MS2 gives PbGe [F-43m] (constrained to the PbSn lattice) an elastic modulus C44 of 17.93 GPa.